First-principles data

With r2SCAN meta-GGA, we obtain for LaPt<sub>2</sub>In<sub>7</sub> intermetallic [#139] an absorption cross section per unit volume of a small sphere in water from 400 to 700 nm of 17 μm²/μm³ and an absorption cross section per unit volume of a small sphere in water from 700 to 1350 nm of 4.4 μm²/μm³.
Calculations on BaHgIn<sub>3</sub> intermetallic [#107] with r2SCAN meta-GGA yield a DOS(E<sub>F</sub>) (with SOC) of 0.36 per eV per atom.
Calculations on Sr<sub>2</sub>CaPd<sub>4</sub>Sb<sub>3</sub> (strontium calcium palladium antimonide) [#115] with r2SCAN meta-GGA yield an absorption cross section per unit volume of a small sphere in water from 400 to 700 nm of 20 μm²/μm³ and an absorption cross section per unit volume of a small sphere in water from 700 to 1350 nm of 8.5 μm²/μm³.
With r2SCAN meta-GGA, we obtain for ThAs2 [P4/nmm] a mean energy of the filled arsenic 4p states measured from the Fermi level of -2.19 eV.